Calculations on tetragonal AgPdLu$_2$ in P4/mmm, tetragonal (at the lattice parameters of Y$_2$PdAg) with HSE06 (remark: without LO-TO splitting) yield a highest optical phonon frequency at Γ of 111 cm⁻¹.

With EAM (force field), we obtain for tetragonal Mo$_4$W$_5$ in I4/mmm, tetragonal (-3% biaxial strain parallel to (100), zero out-of-plane strain) a lowest ω$_{opt}$(Γ) (< 0 if imaginary) of 118.0 cm⁻¹.

Calculations on Hg2Br3I in Cm with rVV10 yield a directionally averaged hole effective mass (harmonic mean) of 0.772 m0, an arithmetic mean of the Voigt and Reuss shear moduli of 6.03 GPa, a Young's modulus E in the Hill approximation of 15.81 GPa and a Poisson's ratio (Hill) of 0.311.

Calculations on tetragonal lithium zinc phosphate in I$\bar{4}$, tetragonal with PET-OMAD-S+D3(BJ) (machine-learned potential) yield an elastic stiffness c44 of 37.79 GPa, a Poisson's ratio (Hill) of 0.340, a polycrystalline P-wave velocity of 5.443 km s⁻¹, a polycrystalline transverse sound velocity of 2.679 km s⁻¹ and a Debye temperature from elastic wave velocities of 396.4 K.

Calculations on monoclinic Te$_4$Sb$_3$AsCl$_4$ in Cm, monoclinic (-3% (001) biaxial strain) with rVV10 yield a longest Te–X distance (X = first-shell neighbor) of 3.143 Å and a strain component in the direction normal to (001) of 3.561 %.

Calculations on rhombohedral AlInN$_2$ in R3m, rhombohedral (+0.8% (10$\bar{1}$0) biaxial strain) with PBEsol+D3 yield a strain energy of 1.540 meV per atom and an average in-plane normal stress (+ tensile, − compressive) of 2.387 GPa.

With PBEsol, we obtain for tetragonal GaInMg$_2$Ag$_4$ in P4/mmm, tetragonal a calculated energy gap of 0.0 eV.

With SevenNet-0 (machine-learned potential), we obtain for monoclinic Hg$_2$Pb$_4$Se$_2$TeS$_3$ in C2, monoclinic (remark: doubtful: it relaxed to a cell whose proportions differ from the given one's by over 8%) a ΔH$_f$ of -0.3 eV/atom.